{"formula": "ordered Mg0.5Zn0.5O", "sg": "P4/nmm", "xc": "r2SCAN meta-GGA", "bulk modulus [GPa]": 179}
{"formula": "ZnZr8N4", "sg": "I4/m", "xc": "r2SCAN meta-GGA", "bulk modulus [GPa]": 145}
{"formula": "Na2SiAs2", "sg": "Ibam", "xc": "r²SCAN+rVV10", "bulk modulus [GPa]": 31}
{"formula": "Ti8CdB14Sb", "sg": "Pmn21", "xc": "r2SCAN meta-GGA", "bulk modulus [GPa]": 201}
{"formula": "Na2Al2Si2Te2Se5S", "sg": "P1", "xc": "r²SCAN+rVV10", "bulk modulus [GPa]": 20}
{"formula": "Nb2Ni7", "sg": "C2/m", "xc": "r2SCAN meta-GGA", "bulk modulus [GPa]": 228}
{"formula": "La2RuCu2", "sg": "Cmcm", "xc": "r2SCAN meta-GGA", "bulk modulus [GPa]": 74}
{"formula": "AgGeF5", "sg": "C2/c", "xc": "r2SCAN meta-GGA", "bulk modulus [GPa]": 38}